Computed values

We ran HSE on interstitial F in a non-crystalline In-Ga-Zn mixed oxide (In:Ga:Zn = 2:1:1 by moles of metal) (mean over 3 sites with 1 In + 1 Ga + 1 Zn around the defect's anion) (remark: a learned potential made the glass; not checked against measurements; a lower hop is often missed; one hop doesn't show how mobile it is) and found that its lowest F hopping barrier, q = -1 is 1.02 eV. We ran GGA-PBEsol on Mn substituting for Ni at the Σ7 (321)[-111] symmetric tilt grain boundary in CsCl-type NiAl (one solute atom per 0.92 nm²) (remark: not checked against measurements) and found that its Rice-Wang strengthening energy per solute atom (positive = strengthening, negative = embrittling), solute in its most stable site on either fracture surface is 0.15 eV.